Computed values

V/N co-substituted rutile TiO2 (1 Ti-site V and 1 O-site N per 8 f.u.), lowest-energy configuration found, relaxed to zero stress, space group Cm, parent rutile axes with a ≤ b / DFT (PBEsol) (remark: the same calculation in PBEsol on the r2SCAN+rVV10 structure missed its lab check) / electronic contribution to the permittivity along a 7.51 / high-frequency dielectric constant along b 7.51 / c-axis electronic dielectric constant 8.91
2H-WSe2 (space group P63/mmc) with Nb replacing 4.17% of the W atoms (6.7×10²⁰ cm⁻³), ordered uncharged dopants in a bulk layered crystal, r2SCAN+rVV10-optimized lattice of the undoped material, spin-orbit effects ignored / HSE06 on r2SCAN+rVV10 geometries (remark: not checked against measurements) / energy of the conduction valley at 0.25 of the way from K to H relative to the band edge (undoped host) 0.256 eV / change on doping in the energy of the conduction valley at 0.25 of the way from K to H relative to the band edge 0.018 eV / depth of the valence valley at K below the valence band edge (undoped host) 0.190 eV / change on doping in the depth of the valence valley at K below the valence band edge -0.018 eV
intermetallic TaPt3 (space group #11), r2SCAN-optimized geometry with lattice parameters a < b < c / LAK + Boltzmann transport with a constant mean free path (remark: the same calculation in r2SCAN missed its lab check; a component's sign depends on the scattering that is assumed; so anisotropic that a polycrystal's value can lie far from the mean) / 295 K ordinary Hall coeff. (low field, avg. over directions, − for electrons, + for holes) -5.05 ×10⁻¹⁰ m³/C
adlayer of dmbd on Al-terminated RuAl(100), 1.61 nm² cell, dmbd: 2,3-dimethylbutadiene / rev-vdW-DF2 (remark: not checked against measurements) / E_ads per adsorbate at 0.6 nm⁻² (average, negative = bound) -2.01 eV / E_ads per adsorbate at 1.2 nm⁻² (average, negative = bound) -2.05 eV / E_ads per adsorbate at 1.9 nm⁻² (average, negative = bound) -1.97 eV / E_ads per adsorbate at 2.5 nm⁻² (average, negative = bound) -1.85 eV